{"compound": "Ga1 N3 Sr3", "space_group": "P6_3/m", "system": "(0001) facet", "method": "G₀W₀@r2SCAN, with the vacuum from r2SCAN", "depth of the G0W0 conduction band minimum below the vacuum level at the most stable surface [eV]": 2.89, "IP (G0W0, most stable surface) [eV]": 4.33}